DFT results

| Compound | Symmetry | Theory | Result |
|---|---|---|---|
| MnNiSi | Pnma | r2SCAN | modulus of elasticity in shear 89 GPa; Young modulus 224 GPa |
| SrCaPb | Pnma | AMSET without the carriers' screening of phonons (r2SCAN's bands fitted to HSE06's, with spin-orbit coupling) | POP share of the total hole scattering rate at 900 K (pure crystal) 88 %; AMSET peak σS² along the most favorable axis divided by σS² along the least favorable axis at equal p-type doping and 900 K 4.3; p-type PF_max (AMSET, best axis, 900 K) 9.0 μW/(cm K²); AMSET electrical conductivity at 900 K for a hole concentration of 10¹⁹ cm⁻³ 29 S/cm; μp from AMSET at 900 K and 10¹⁹ holes/cm³ 9 cm²/(V s) |
| Al2Ca2S5 | P-3m1, #164 | r2SCAN+rVV10 | heat of formation -1.73 eV/atom |
| AgZrF6 | P-1 | r2SCAN | maximum local magnetic moment 0.63 Bohr magnetons; μ0M 0.00 T; FM stabilisation energy against the most favourable competing order -4 meV per magnetic atom |